According to r2SCAN+D3(BJ), double perovskite strontium aluminum tantalate (space group Fm-3m) has a softest optical mode frequency at q = 0 (negative if unstable) of 41.90 1/cm, an average electronic part of the relative permittivity of 4.019, a static refractive index n(0) averaged over directions of 2.005 and an extraordinary minus ordinary refractive index of 0.000.